When a (010)-oriented orthorhombic RuIrCo₃ surface (#44) (3.5 Å film) is calculated with SevenNet-0 (machine-learned potential), the specific surface energy is 2.05 J m-2.

When a (100)-oriented monoclinic Fe₃Pt₄Ni₂ surface (#12) (3.9 Å film) is calculated with HSE06 hybrid DFT (remark: doubtful: the result may have an error that comes from the set-up or the analysis), the highest spin magnetic moment among all atomic sites is 3.581 μ_B.

We ran HSE06 hybrid DFT on a (010)-oriented monoclinic InAl₃P₃As surface (#8) (6.0 Å film) and found that its ionization potential (IP) is 5.91 eV.

When a (010)-oriented orthorhombic PtGeS surface (#29) (11.8 Å film) is calculated with DFT (PBEsol), the ionization potential (IP) is 5.28 eV.

We ran PET-OMat-S (machine-learned potential) on a neutral Zr vacancy in Zr3CoPtNiAl3 (P3) (27-atom cell, from the pure elements) and found that its formation energy E_f is 3.27 eV.

When a Ta dopant on a Ti site in tetragonal Ti₂Rh (#139) (1 in 18) is calculated with vdW-DF-cx (remark: doubtful: it includes the strain energy of another functional's geometry), the substitution energy E_sub is 0.42 eV.

We ran r2SCAN meta-GGA on neutral interstitial F in trigonal CoPbO₆At (#149) (27-atom cell) and found that its net spin magnetic moment per cell is 1 μ_B and its highest spin magnetic moment among all atomic sites is 0.258 μ_B.

We ran DFT (PBEsol) on Al substituting for Cr in NbCrN (P4/nmm) (1 in 8) and found that its mean density of states in a window of roughly ±0.4 eV centred on EF is 0.440 states/eV per atom.

We ran r2SCAN meta-GGA on In4Bi3Sb (P-43m) and found that its atomic volume is 37.7 A^3/atom.

When C substituting for N in a sheet of ZrNCl (1 in 8) is calculated with r2SCAN+rVV10, the vacuum work function is 6.89 eV.

When RbAlSe2 (Ama2) is calculated with DFT (PBEsol), the electron band mass is 0.29 m0.

We ran revPBE0 on rhombohedral Pb₂TiSnO₆ (#146) and found that its calculated width of the largest electronic gap close to EF is 4.404 eV and its calculated ε(lowest unoccupied) − ε(highest occupied) is 4.404 eV.